Task: estimate the r2SCAN result for the neutral point defect Mg_i in Mg5Al9 (space group R-3m, no. 166) (supercell size: 56 atoms).
Answer: displacement d_max of the most displaced host atom 1.272 Å